Computed values

At the HSE06 hybrid DFT level, TiCoAgCu (P4mm) (under 4 GPa pressure) shows a calculated band gap of 0.0 eV.
According to HSE12s+SOC, NbAl (P4/nmm) has a calculated band gap of 0.0 eV.
At the HSE06 hybrid DFT level, In7P6Sb (R3m) shows a calculated band gap of 0.0 eV.
At the MVS level, Co3Zn (P-6m2) shows a calculated band gap of 0.0 eV.
At the DFT (PBEsol) level, Sc3S4 (I4/mmm) (under biaxial strain of +0.8% in the (100) plane) shows a calculated band gap of 0.0 eV.
According to M05, Hf2PtSe3STe2 (Cm) has a calculated band gap of 1.5 eV.
At the HSE06 hybrid DFT level, GaAl2BN4 (I-4) (under biaxial strain of -3% in the (001) plane) shows a calculated band gap of 4.5 eV.
At the TASK level, Te5Se (P1) (remark: doubtful: the result may owe much to the strain of another method's geometry) shows a calculated band gap of 0.4 eV.
At the RS-DDH level, ordered Mg0.5Zn0.5ThN2 (Pmm2) shows a calculated band gap of 1.5 eV.
At the r2SCAN meta-GGA level, Ti3InSi2 (P4/mmm) shows a calculated band gap of 0.0 eV.
According to HSE06 hybrid DFT, LaCuAlSi2 (I4mm) has a calculated band gap of 0.0 eV.
At the HSE06 hybrid DFT level, BeAu2Br4 (I-42m) shows a calculated band gap of 2.3 eV.